Computed values

[SOGGA] Pd7Ni5 [C2/m]: density of states within about 0.4 eV of the Fermi energy = 1.506 states/eV per atom, spin polarisation near the Fermi level = -56.39 %, largest atomic spin magnetic moment = 0.856 μ_B
[HSE] L12 Pt3Cr [Pm-3m, No. 221], Sb_Cr center, sublattice concentration 1/8: density of states within about 0.4 eV of the Fermi energy = 0.769 states/eV per atom, spin polarisation near the Fermi level = 33.80 %, largest atomic spin magnetic moment = 3.523 μ_B
[r²SCAN+SOC] Ni3Ti-type Pd3Ti, In_Pd center (site 2 of 2), sublattice concentration 1/36: density of states within about 0.4 eV of the Fermi energy = 0.596 states/eV per atom
[r²SCAN+SOC] auricupride (Cu3Au), Na_Cu center, sublattice concentration 1/24: density of states within about 0.4 eV of the Fermi energy = 0.281 states/eV per atom
[BEEF-vdW] orthorhombic Ni6PtMn5 [Pmmm, No. 47], neutral v_Ni center (next to 6 Mn, 4 Ni and 2 Pt), 24-atom supercell: density of states within about 0.4 eV of the Fermi energy = 0.859 states/eV per atom, spin polarisation near the Fermi level = 8.71 %, net spin magnetic moment per cell = 43.02 μ_B, largest atomic spin magnetic moment = 3.579 μ_B
[LDA] trigonal SnGeTe3 [P-31m, No. 162], neutral Te_Sn center, 30-atom supercell: density of states within about 0.4 eV of the Fermi energy = 0.314 states/eV per atom
[rev-vdW-DF2] orthorhombic Ga3In3PSb5 [Pmm2, No. 25]: density of states within about 0.4 eV of the Fermi energy = 0.066 states/eV per atom
[PBEsol+D3(BJ)] orthorhombic AgTeCl3F3 [Fmm2, No. 42]: density of states within about 0.4 eV of the Fermi energy = 0.167 states/eV per atom
[rMS-RPBEl] Mg4YCu2 [R-3m], neutral C interstitial, 28-atom cell: density of states within about 0.4 eV of the Fermi energy = 0.377 states/eV per atom
[r²SCAN+SOC] CuPd6AuSn4 [P-3m1], Ag substituting for Au, 1 in 4: density of states within about 0.4 eV of the Fermi energy = 0.334 states/eV per atom
[r²SCAN] rhombohedral Ga5Ba6O [R-3c, No. 167], neutral v_Ga center (4-fold site), 24-atom supercell (remark: doubtful: the average over energy may be far from the value at the Fermi level itself, and can even change the other way): density of states within about 0.4 eV of the Fermi energy = 0.560 states/eV per atom
[GGA-PBEsol] A15 PtMo3 [Pm-3n, No. 223], Sc_Mo center, sublattice concentration 1/24: density of states within about 0.4 eV of the Fermi energy = 1.008 states/eV per atom